{"compound": "TaGaAs", "space_group": "C2", "system": "(001)-oriented surface, 11.3 Å slab", "method": "GGA-PBEsol", "N(E) within ~0.2 eV of EF [states/eV per atom]": 0.523}
{"compound": "ScInS3", "space_group": "Cm", "system": "(010)-oriented surface, 7.6 Å slab", "method": "r²SCAN", "electron affinity χ [eV]": 4.83}
{"compound": "WMoO4", "system": "sheet", "method": "GGA-PBEsol", "lattice parameter a [Å]": 2.802, "cell parameter along the b axis [Å]": 4.854, "nearest-neighbor distance averaged over all atoms [Å]": 2.019, "distance between the outermost atomic planes [Å]": 2.446, "average distance d_avg from O to the 3 nearest atoms [Å]": 2.028}
{"compound": "HfTa3Se5O3", "space_group": "Pmm2", "method": "MACE-MPA-0 (machine-learned potential)", "volume [Å^3/atom]": 20.0}
{"compound": "ScGaN2", "space_group": "R-3m", "system": "neutral vacancy on the N sublattice (VN), relative to the pure elements, supercell of 28 atoms", "method": "GGA-PBE", "defect formation energy [eV]": 3.06}
{"compound": "WSSe", "space_group": "C2/m", "method": "PBE+D3(BJ)", "volume [Å^3/atom]": 18.7}
{"compound": "InLiO", "space_group": "Cmmm", "system": "Mg on the In site (MgIn), biaxially strained by -0.8% in the ordered crystal's own (110) plane, 1 out of 8", "method": "DFT-LDA", "N(E) within ~0.4 eV of EF [states/eV per atom]": 0.163}
{"compound": "2H-Ag", "method": "GGA-PBEsol", "N(E) within ~0.2 eV of EF [states/eV per atom]": 0.288, "mean magnitude of the group velocity on the Fermi surface [10⁵ m/s]": 13.00}
{"compound": "3R-NbSe2", "system": "2D sheet, N = 3 layers", "method": "r²SCAN", "N(E) within ~0.2 eV of EF [states/eV per atom]": 0.845}
{"compound": "Ga3PAsSb", "space_group": "P3m1", "system": "(11-20)-oriented surface, 4.0 Å slab", "method": "r²SCAN", "electron affinity χ [eV]": 3.61}
{"compound": "HfTi3", "space_group": "P63/mmc", "system": "(0001)-oriented surface, 9.3 Å slab", "method": "r²SCAN", "calculated energy gap [eV]": 0.00}
{"compound": "MgZnGa4O8", "space_group": "F-43m", "method": "GGA-PBE", "E_f [eV atom⁻¹]": -1.95}
{"compound": "CuC2N2S2", "space_group": "P-1", "system": "neutral vacancy on the Cu sublattice (VCu), relative to the pure elements, supercell of 28 atoms", "method": "DFT-LDA", "defect formation energy [eV]": 2.48}
{"compound": "W2GeSi3", "space_group": "Fdd2", "system": "As on the Si site (AsSi) (next to 3 Ge, 2 Si and 5 W), 1 out of 12", "method": "PET-OMat-S (machine-learned potential)", "ΔE_sub [eV]": 1.03}
{"compound": "Ni2GeSi", "space_group": "Pmc21", "system": "(010)-oriented surface, 11.3 Å slab", "method": "DFT-LDA", "remark": "doubtful: it includes the strain energy of another functional's geometry", "surface energy σ [J m-2]": 2.43}
{"compound": "WMo2", "space_group": "Fmmm", "system": "(100)-oriented surface, 6.3 Å slab", "method": "PET-OMAD-S (machine-learned potential)", "surface energy σ [J m-2]": 3.77}
{"compound": "NaLiTaNbO6", "space_group": "C2", "method": "GGA-PBE", "average distance d_avg from Li to the 4 nearest atoms [Å]": 2.043, "average distance d_avg from Na to the 4 nearest atoms [Å]": 2.380}
{"compound": "SiC3", "space_group": "P-4m2", "method": "GGA-PBEsol", "bulk elastic modulus [GPa]": 289}
{"compound": "Pt2SSe3", "space_group": "P3m1", "system": "Sb on the Se site (SbSe) (site 1 of 3), 1 out of 12", "method": "PBE+D3(BJ)", "ΔE_sub [eV]": 0.27}
{"compound": "SnHfO4", "space_group": "Cmmm", "system": "Ga on the Hf site (GaHf), 1 out of 4", "method": "r²SCAN", "lattice parameter a [Å]": 6.734, "cell parameter along the b axis [Å]": 6.789, "unit-cell edge length c [Å]": 3.173, "average distance from the dopant site to its 6 nearest neighbors [Å]": 2.017, "relative change in volume per atom [%]": -1.724}
{"compound": "thenardite-type Ag2SO4", "system": "(001)-oriented surface, 6.1 Å slab", "method": "LAK", "calculated Eg (direct) [eV]": 2.035}
{"compound": "Ti3SiO8", "space_group": "Immm", "method": "r²SCAN", "average distance d_avg from Si to the 6 nearest atoms [Å]": 1.811}
{"compound": "hexagonal Na3Bi", "space_group": "P63/mmc", "system": "(0001)-oriented surface, 14.4 Å slab", "method": "GGA-PBEsol", "nearest-neighbor distance averaged over all atoms [Å]": 3.150, "film thickness (nucleus to nucleus) [Å]": 12.57, "minimum nearest-neighbour distance [Å]": 3.123}
{"compound": "CoCu", "space_group": "P-6m2", "system": "(11-20)-oriented surface, 9.9 Å slab", "method": "GGA-PBEsol", "magnetization M [Bohr magnetons per atom]": 0.81}